## CuAuSn (I4/mmm), -3% biaxial strain in the (110) plane
PET-MAD-S 1.6 (machine-learned potential) results
E_strained − E_unstrained: 13.53 meV per atom
average in-plane normal stress (+ tensile, − compressive): -4.072 GPa

## BaAuTeF (P4/nmm)
PBE+D3(BJ) results
hole effective mass (harmonic mean over directions): 0.404 m_0

## TiMo2PtS8 (P3m1), ε_biax = -1% in the (0001) plane
PBE+D3(BJ) results
strain component in the direction normal to (0001): 0.508 %

## CuAlSSe (R3m)
DFT-PBE results
average volume per atom: 21.0 Å3/atom

## Ti3HfCN3 (Amm2), +1.5% biaxial strain in the (100) plane
PET-OMat-S (machine-learned potential) results
average volume per atom: 10.6 Å3/atom

## ThCr2Si2-type LaCo2Si2 (I4/mmm)
DFT-r2SCAN results
theoretical electronic band gap: 0.00 eV

## Cu2V4O11 (C2/m)
DFT-PBE results
remark: doubtful: the gap is so narrow that the bands may be crossed or inverted
theoretical electronic band gap: 0.04 eV

## W3MoS8 (Imm2)
PET-MAD-S 1.6+D3(BJ) (machine-learned potential) results
average volume per atom: 17.9 Å3/atom

## Y3Sc4GaN8 (Pmmm), +2% uniaxial strain parallel to [100]
PET-MAD-S 1.6 (machine-learned potential) results
average volume per atom: 12.6 Å3/atom

## ScCrGa2 (Pmmm), on the lattice of ScNbGa2
DFT-PBEsol results
average nearest-neighbour interatomic distance: 2.727 Å
average nearest-neighbor distance at the 12-coordinate Cr site: 2.827 Å

## InGaAlP3 (P3m1)
PBEsol+D3 results
average volume per atom: 21.8 Å3/atom

## ScSbO4 (I4_1/amd), in the ScPO4 lattice
DFT-PBEsol results
minimum optical phonon frequency ω_min at the Γ point (imaginary modes negative): -223.9 cm-1
average high-frequency dielectric constant: 4.776
zero-frequency electronic refractive index (directional average): 2.185
birefringence n_∥ − n_⊥ relative to the optic axis: 0.235

## LiSe2O2Cl (Imm2)
r²SCAN+D3(BJ) results
electron band mass: 1.60 m_0

## MnMoSi2 (P2_1), in the MnMoGe2 lattice
DFT-PBE results
theoretical electronic band gap: 0.00 eV

## BaSnTi2O6 (Pmm2)
MACE-MPA-0 (machine-learned potential) results
remark: doubtful: it relaxed to a cell whose proportions differ from the given one's by over 8%; without LO-TO splitting
ω_max(Γ): 809 cm-1

## beryllium monoxide (P4_2/mnm), ε_biax = -1% in the (001) plane
DFT-PBE results
E_strained − E_unstrained: 1.884 meV per atom
average in-plane normal stress (+ tensile, − compressive): -4.138 GPa